{"formula": "Mn2Pt3Pd3", "sg": "P1", "xc": "PET-OMat-S (machine-learned potential)", "remark": "doubtful", "Debye temperature derived from elastic moduli [K]": 266.7}
{"formula": "NbPt", "sg": "#62", "case": "on the lattice of NbCo", "xc": "r²SCAN", "Debye temperature derived from elastic moduli [K]": 378.3}
{"formula": "monoclinic PdSe2", "xc": "r2SCAN+D3(BJ)", "Debye temperature derived from elastic moduli [K]": 260.3}
{"formula": "Sc2TeSe", "sg": "#123", "xc": "r²SCAN", "Debye temperature derived from elastic moduli [K]": 304.2}
{"formula": "Nb2NiAs", "sg": "#11", "xc": "GGA-PBEsol", "Debye temperature derived from elastic moduli [K]": 442.8}
{"formula": "CuS", "sg": "#15", "xc": "GGA-PBEsol", "Debye temperature derived from elastic moduli [K]": 275.6}
{"formula": "Ba2IrAl", "sg": "#160", "xc": "HSE06", "Debye temperature derived from elastic moduli [K]": 96.10}
{"formula": "Co3PtN", "sg": "#115", "xc": "MACE-MPA-0 (machine-learned potential)", "remark": "not the ground state", "Debye temperature derived from elastic moduli [K]": 450.3}
{"formula": "LaCsSe2", "sg": "#166", "xc": "GGA-PBEsol", "Debye temperature derived from elastic moduli [K]": 194.5}
{"formula": "Li2HgGeS2Se2", "sg": "#42", "xc": "HSE06", "Debye temperature derived from elastic moduli [K]": 231.3}
{"formula": "Zr3SiN", "sg": "#63", "xc": "GGA-PBEsol", "Debye temperature derived from elastic moduli [K]": 520.5}
{"formula": "Al2B5N4P3", "sg": "#44", "xc": "PET-OMAD-S (machine-learned potential)", "Debye temperature derived from elastic moduli [K]": 904.1}
{"formula": "Ba2ZrSnO6", "sg": "#123", "xc": "SCAN", "Debye temperature derived from elastic moduli [K]": 538.3}
{"formula": "HfIr", "sg": "#123", "xc": "GGA-PBEsol", "Debye temperature derived from elastic moduli [K]": 251.7}
{"formula": "SrNb2O5", "sg": "#65", "xc": "MACE-MPA-0 (machine-learned potential)", "Debye temperature derived from elastic moduli [K]": 489.4}
{"formula": "In2GaSb3", "sg": "#15", "xc": "PET-MAD-S 1.6 (machine-learned potential)", "Debye temperature derived from elastic moduli [K]": 209.6}
{"formula": "GaAl3P3Bi", "sg": "#160", "xc": "HSE06", "Debye temperature derived from elastic moduli [K]": 379.9}
{"formula": "Zr4Pt4SiGe3", "sg": "#6", "xc": "GGA-PBEsol", "Debye temperature derived from elastic moduli [K]": 374.4}
{"formula": "ZnAl4As4Te", "sg": "R3m", "xc": "GGA-PBEsol", "Debye temperature derived from elastic moduli [K]": 336.2}
{"formula": "CsBiS2", "sg": "#160", "xc": "LDA", "Debye temperature derived from elastic moduli [K]": 216.2}
{"formula": "CdAlSbSe", "sg": "#160", "xc": "GGA-PBEsol", "Debye temperature derived from elastic moduli [K]": 230.3}
{"formula": "OsGa2", "sg": "#70", "xc": "GGA-PBEsol", "Debye temperature derived from elastic moduli [K]": 390.1}
{"formula": "Ag8Sn3", "sg": "#12", "xc": "r²SCAN", "Debye temperature derived from elastic moduli [K]": 167.0}
{"formula": "Sr2CdSb2", "sg": "Cmc21", "xc": "r²SCAN", "Debye temperature derived from elastic moduli [K]": 202.0}
{"formula": "Ga4Al3N3As4", "sg": "#44", "xc": "SevenNet-0 (machine-learned potential)", "Debye temperature derived from elastic moduli [K]": 312.1}
{"formula": "La4PTe2Se", "sg": "P2/m", "case": "on the lattice of La4PTe2S", "xc": "GGA-PBEsol", "Debye temperature derived from elastic moduli [K]": 255.7}
{"formula": "Hf2RuPdP2", "sg": "#115", "xc": "r²SCAN", "Debye temperature derived from elastic moduli [K]": 300.5}
{"formula": "Rb2ScSbTe4", "sg": "#10", "xc": "GGA-PBEsol", "Debye temperature derived from elastic moduli [K]": 189.1}
{"formula": "KScBi2O6", "sg": "#146", "xc": "GGA-PBEsol", "Debye temperature derived from elastic moduli [K]": 348.7}
{"formula": "Mg3Zn3Se4Te2", "sg": "#156", "case": "on the lattice of Mg3Cd3Se4Te2", "xc": "GGA-PBEsol", "Debye temperature derived from elastic moduli [K]": 228.4}
{"formula": "La3Au3Bi2AsH3", "sg": "R3", "xc": "GGA-PBEsol", "Debye temperature derived from elastic moduli [K]": 238.1}
{"formula": "Fe3In2Si4", "sg": "#63", "xc": "GGA-PBEsol", "Debye temperature derived from elastic moduli [K]": 465.8}